First-principles data

Calculations on a Vac$_{\mathrm{As}}^{0}$ center (site 1 of 2) in B$_{4}$PAs$_{2}$Sb (#160) (32-atom cell) with GGA-PBEsol (remark: doubtful: the cell, or its vacuum, may be too small for this result) yield a largest atomic spin magnetic moment of 0.363 μ_B.